Compound & Space group & System & Functional & ΔE relative to the C2 ordered structure (100% unlike pairs) [meV/atom] \\
\hline
CsRbIn$_2$Br$_4$ & C2, #5 & C2 site ordering, fraction of unlike pairs = 67% & r2SCAN & -2.934 \\